Crystal, Symmetry, Method, Remark, Result
Nb6AlSb, Pm-3, DFT (r2SCAN), the magnetic order is undecided, maximum atomic magnetic moment μ_max 0.11 μB; spontaneous magnetization 0.10 T; absolute spin polarisation at the Fermi level 16 %; energetic preference for ferromagnetism over the lowest-lying alternative ordering 3 meV per magnetic atom
VMg2O3, P-3m1, DFT (r2SCAN), -, maximum atomic magnetic moment μ_max 2.09 μB; spontaneous magnetization 0.00 T; energetic preference for ferromagnetism over the lowest-lying alternative ordering -361 meV per magnetic atom
TcSb2, Pnnm, DFT (r2SCAN), -, maximum atomic magnetic moment μ_max 0.79 μB; spontaneous magnetization 0.17 T; absolute spin polarisation at the Fermi level 65 %; energetic preference for ferromagnetism over the lowest-lying alternative ordering 43 meV per magnetic atom
Tl2VF5, P4/mmm, DFT (r2SCAN), -, maximum atomic magnetic moment μ_max 1.52 μB; spontaneous magnetization 0.00 T; energetic preference for ferromagnetism over the lowest-lying alternative ordering -16 meV per magnetic atom
ScHf3Co8, R3m, DFT (r2SCAN), -, maximum atomic magnetic moment μ_max 1.38 μB; spontaneous magnetization 0.58 T; absolute spin polarisation at the Fermi level 20 %; energetic preference for ferromagnetism over the lowest-lying alternative ordering 60 meV per magnetic atom
Nb2MnFe3, P63/mmc, DFT (r2SCAN), -, maximum atomic magnetic moment μ_max 2.79 μB; spontaneous magnetization 0.30 T; absolute spin polarisation at the Fermi level 5 %; energetic preference for ferromagnetism over the lowest-lying alternative ordering -48 meV per magnetic atom
Ba2La3NdCu2O10, Amm2, r2SCAN+rVV10, 4f moments left out; the magnetic order is undecided, maximum atomic magnetic moment μ_max 0.61 μB; spontaneous magnetization 0.09 T; energetic preference for ferromagnetism over the lowest-lying alternative ordering 0.0 meV per magnetic atom
Mn2MgAs2, P-3m1, DFT (r2SCAN), -, maximum atomic magnetic moment μ_max 3.98 μB; spontaneous magnetization 0.00 T; energetic preference for ferromagnetism over the lowest-lying alternative ordering -356 meV per magnetic atom